First-principles data

KTlZn2F6 (Fm-3m) / PET-MAD-S 1.6 (machine-learned potential) / incompressibility: 81 GPa
rhombohedral ordered In₀.₆Ga₀.₄Sb (No. 160) / r²SCAN / lowest zone-centre optic mode frequency (negative when imaginary): 27.64 cm^-1
orthorhombic MgLi₂SiSe₄ (No. 31) / HSE / lowest zone-centre optic mode frequency (negative when imaginary): 52.39 cm^-1
cubic MnHfF₆ (No. 225) / r²SCAN / mean atomic volume: 17.3 Å^3/atom
orthorhombic CsScTe₂ (No. 40) / HSE / calculated minimum direct energy gap: 2.403 eV
BaNb2O6 (C2/m) / HSE / formation enthalpy: -3.01 eV per atom
tetragonal Mg₅PdSn (No. 123) / r²SCAN / density ρ: 3.910 g/cm^3 / mean distance to the closest neighbouring atom: 2.812 Å / length of lattice vector a: 4.534 Å / cell length c: 7.162 Å / avg. NN distance at the Sn site (12 neighbors): 3.141 Å
orthorhombic potassium calcium bromide (KCaBr₃) (No. 63), under biaxial strain of -0.75% in the (001) plane / r²SCAN (remark: without LO-TO splitting) / highest Γ-point phonon frequency: 219 cm^-1
Ca2SeH2 (I4/mmm) / r²SCAN / mean atomic volume: 16.9 Å^3/atom
KBeN (Cmce) / GGA-PBEsol / shear modulus (VRH average): 46.16 GPa / Young's modulus E in the Hill approximation: 108.2 GPa / ν_VRH: 0.172 / longitudinal wave velocity of the polycrystalline aggregate: 6.766 km/s / transverse elastic wave velocity in the polycrystal: 4.258 km/s
tetragonal Sr₂LaNbO₆ (No. 87) / MS-B86bl / formation enthalpy: -2.91 eV per atom
rhombohedral InAl₂CNO (No. 166) / DFT-LDA / calculated energy gap: 0.00 eV